crystal  symmetry  case  method  result
Ba3TiS5  I4/mcm  element: Ti  r2SCAN+U+V  average U value from linear response theory with r²SCAN 4.76 eV; r2SCAN linear-response inter-site V averaged over the ligands 0.72 eV
FeSi16C15  Cm  element: Fe  r2SCAN+U  average U value from linear response theory with r²SCAN 6.09 eV
Cs4Ti3Cl10  Cmce  element: Ti  r2SCAN+U+V  average U value from linear response theory with r²SCAN 4.51 eV; r2SCAN linear-response inter-site V averaged over the ligands 0.30 eV